{"formula": "rhombohedral KScO2", "sg": "R-3m, no. 166", "xc": "r2SCAN meta-GGA", "maximum polar-mode LO frequency ωLO [1/cm]": 615}
{"formula": "rhombohedral La2CoAlO6", "sg": "R-3, no. 148", "xc": "r2SCAN+U", "maximum phonon frequency [1/cm]": 761, "mean vibrational frequency [1/cm]": 358, "Debye temp. (from avg. phonon frequency) [K]": 687, "maximum phonon gap width Δω_max [1/cm]": 28, "zero-point energy [meV atom⁻¹]": 66.6, "specific heat at constant volume at 298 K [kJ/(kg K)]": 0.415}